crystal, case, method, remark, result
low-cristobalite SiO2 (101) facet terminated by single silanols at 4.9/nm², "O atom (in C3H9O4Si; bonded to 2 O) of the adsorbed product of the step O-SiMe2(OMe)* + O3 → O-SiMe(OMe)(OOOMe)* (earlier: SiMe2(OMe)2 binds at O-H and loses OMe as MeOH), θ = 0.61 nm⁻²", HSE06 ΔSCF on r2SCAN+rVV10 geometries, "its lab check passed, but had no case like this; the product may have lower forms; less sure, as electrons probably drifted into a level that the hole pulls down", "EB(O 1s) (adsorbate-free surface E_vac = 0, calibrated to one experimental line) 541.06 eV; O 1s binding energy shift relative to the substrate peak 3.11 eV"
"hydroxylated monoclinic HfO2(-111) surface (2.3 terminal OH/nm², 2.3 bridging OH/nm²)", "surface O atom (bonded to 2 Hf, and to Nb of the adsorbate; 0.6 Å below the adsorbate-free surface's top heavy atom) beside intact adsorbed NbCl5, θ = 0.76 nm⁻²", r2SCAN ΔSCF on r2SCAN+rVV10 geometries, "its lab check passed, but had no case like this; a bond of the surface opens", "EB(O 1s) (adsorbate-free surface E_vac = 0, calibrated to one experimental line) 535.97 eV; O 1s binding energy shift relative to the substrate peak 0.76 eV; O 1s CLS in the initial-state approximation, relative to the substrate peak 1.00 eV; O 1s core-level shift from the substrate line (final-state part only) -0.24 eV"